r2SCAN+U predicts that Li2Ni3O6 (P-1) has a mean electron effective mass of 1.50 electron masses.

r2SCAN+U predicts that monoclinic Sr3Sn2MoO9 (C2/m, monoclinic) has an electron density of states mass of 4.2 m_e, an effective density of conduction states at 300 K of 2.2e+20 per cm³, a distance to the next conduction band of its spin of 0.74 eV, a hole mass of 8.3 m_e, a hole density of states mass of 7.7 m_e and an effective density of valence states at 300 K of 5.4e+20 per cm³.

r2SCAN predicts that tetragonal NiCu6Au (P4/mmm, tetragonal) has a colour CIELAB (L*) of 85, a colour CIELAB (a*) of 0.00, a colour CIELAB (b*) of 6 and a colour CIELAB (C*) of 6.

r2SCAN predicts that rhombohedral Ta2Co3Au2 (R-3m, rhombohedral) has a net spin moment (with spin-orbit coupling) of 1.84 μB per formula unit.

r2SCAN predicts that Sc8GaC4 (I4/m) has a nearest neighbours (Sc–C) of 2.27 Å and a nearest neighbours (Sc–Ga) of 3.21 Å.

r2SCAN gives rhombohedral Nb3Mo3SnSi (R3, rhombohedral) a unscreened plasma energy of free electrons of 3.00 eV, a lowest plasmon of 20.36 eV, a sunlight absorbed by an opaque piece of 38 %, a daylight through a 10 nm film of 14 %, a width of hyperbolic range of 0.00 eV and a mean interband ε2 from 800 to 2500 nm of 54.

r2SCAN+U+rVV10 shifted to the HSE06 gap predicts that Rb2WBr4F2 (C2/m) has a calculated onset above band gap of 1.00 eV, an onset of direct absorption at 10 per μm of 3.56 eV, a direct absorption at 589 nm of 0.00 per μm and an efficiency of an ideal solar cell 0.5 μm thick by direct absorption of 7.5 %.

r2SCAN+rVV10 predicts that NSe2 (P1) has a volume of 28.0 Å³ per atom.

r2SCAN gives tetragonal Sr2CaZn2 (P4/mbm, tetragonal) a permittivity at 633 nm (ε1) of -11 and a permittivity at 633 nm (ε2) of 6.6.

r2SCAN+SOC gives orthorhombic Cs2Te (Pnma, orthorhombic) a valence spin splitting of 0.00 meV, a valence spin splitting coefficient α of 0.00 eV Å, a conduction spin splitting of 0.00 meV and a conduction spin splitting coefficient α of 0.00 eV Å.

r2SCAN+rVV10 gives rhombohedral Rb4TlNp3Se8 (R-3m, rhombohedral) a sizes of spin moments (with spin-orbit coupling, Np) of 3.20 μB.

r2SCAN+rVV10 gives rhombohedral BaPb2As2 (R-3m, rhombohedral) a formation energy of -0.70 eV per atom.